## Sr3Ni4In4 (I-43m, #217)
DFT (LDA) results
E_form: -0.3 eV per atom

## HfZr2C3(10-12) surface (P-3m1, #164)
DFT-r2SCAN results
specific surface energy: 1.8 J m-2

## Ca4PI5 (C2/m, #12)
DFT-r2SCAN results
volume: 36 Å3/atom

## LiAl2Te3I (Cm, #8)
G₀W₀@r2SCAN (with r2SCAN's spin-orbit coupling added) results
theoretical direct bandgap E_g,dir (G0W0 with SOC): 3.34 eV
theoretical minimum direct gap minus fundamental gap from G0W0 with spin-orbit coupling: 0.03 eV

## Ba4Bi2O9(10-2) surface (P-1, #2)
DFT-r2SCAN results
specific surface energy: 0.7 J m-2

## ThNb2C2 (C2/c)
DFT-r2SCAN results
E_form: -0.4 eV per atom

## Ba3Y2Cu2PtO10 (C2/m, #12)
DFT-HSE06 results
theoretical minimum direct band gap: 3.54 eV
density: 6.90 g/cc
energy relative to the most stable decomposition products: -8 meV/atom

## NbS3-I (P-1)
r2SCAN+rVV10 results
incompressibility: 47 GPa